DFT results

* Ag2BeGeSe4 (I-4): r2SCAN's bands fitted to HSE06's (with spin-orbit coupling) band gap of the bands used, in HSE06 with spin-orbit coupling 1.63 eV
* anti-K2NiF4-type Ca$_4$As$_2$O: r²SCAN net moment 0.00 μB/atom
* orthorhombic Ni$_4$Sc$_3$Si$_4$ (#71): r²SCAN energy of formation -0.86 eV/atom
* monoclinic hafnium oxide, temperature: 300, grain: 20, mass of: Hf, mass: 91.2: Boltzmann equation in the hybrid HSE06, with Hf's mass set to 91.2 mean lattice thermal conductivity at 300 K by the Boltzmann equation in HSE06, with one element's mass changed 12.23 W/(m K), lattice thermal conductivity in its best direction at 300 K by the Boltzmann equation in HSE06, with one element's mass changed 13.07 W/(m K), lattice thermal conductivity in its worst direction at 300 K by the Boltzmann equation in HSE06, with one element's mass changed 10.77 W/(m K), ratio of the best direction's lattice thermal conductivity to the worst's at 300 K by the Boltzmann equation in HSE06, with one element's mass changed 1.21, mean lattice thermal conductivity with one isotope of each element at 300 K by the Boltzmann equation in HSE06, with one element's mass changed 12.26 W/(m K), mean width of the phonons, as a share of their frequency, at 300 K by the Boltzmann equation in HSE06, with one element's mass changed 1.45 %